First-principles data

With harmonic transition-state theory on rev-vdW-DF2, we obtain for the reaction Mo(CH2CHCH2)Cp(CO)2* → MoCp(CO)2* + CH2CHCH2* on Mo(321) (remark: this method missed its lab check on barriers; DFT didn't follow the whole path) a 300 °C reverse rate constant per site at unit coverages, log10(k/s⁻¹) of -2.1.